ordered MoS₀.₅Se₁.₅ [C2/m], 2D sheet, 1-layer-thick film
functional: LDA
ΔEf: -0.75 eV atom⁻¹